First-principles data

At the PBE0-D3(BJ)//ωB97X-D3(BJ) level, the gas-phase dissociative ionization e⁻ + HfCl2(NEtMe) → HfCl(NEtMe) + Cl⁺ + 2 e⁻ (remark: not checked against measurements; the spin-orbit correction may lower a closed shell slightly too much) shows a thermochemical threshold at 0 K of 18.22 eV.
According to B2GP-PLYP-D3(BJ)//ωB97X-D3(BJ), the gas-phase dissociative ionization e⁻ + Hdmap → (CH3)2NCH2C(CH3)OH + H⁺ + 2 e⁻ (parent molecule: 1-dimethylamino-2-propanol) (remark: this method's mean absolute error is over its lab check's limit) has a thermochemical threshold at 0 K of 17.38 eV.
At the ωB97M-V//ωB97X-D3(BJ) level, the gas-phase dissociative ionization e⁻ + TiF3Cl → TiF2Cl + F⁺ + 2 e⁻ (remark: not checked against measurements) shows a thermochemical threshold at 0 K of 22.86 eV.
At the B2GP-PLYP-D3(BJ)//ωB97X-D3(BJ) level, the gas-phase dissociative ionization e⁻ + TiMeF → TiF + CH3⁺ + 2 e⁻ (remark: not checked against measurements) shows a thermochemical threshold at 0 K of 12.49 eV.
According to PBE0-D3(BJ)//ωB97X-D3(BJ), the F⁻ + RuF(CO)2⁺ ion-pair channel of gas-phase RuF2(CO)2 under electron impact (remark: not checked against measurements; a ground state's spin is unsure) has a thermochemical threshold at 0 K of 9.19 eV.
According to CCSD(T)//ωB97X-D3(BJ), the gas-phase dissociative electron attachment e⁻ + TaH2Cl → TaHCl⁻ + H (remark: not checked against measurements; a ground state's spin is unsure) has a thermochemical threshold at 0 K of 1.76 eV.
At the CCSD(T)//ωB97X-D3(BJ) level, the fragmentation of an isolated SeCl(NH2) molecule into SeCl⁻ and NH2 upon electron attachment (remark: not checked against measurements) shows a thermochemical threshold at 0 K of 0.15 eV.
At the ωB97M-V//ωB97X-D3(BJ) level, the gas-phase ion-pair process e⁻ + Cd(OH)2 → Cd(OH)⁺ + OH⁻ + e⁻ (remark: not checked against measurements) shows a thermochemical threshold at 0 K of 10.08 eV.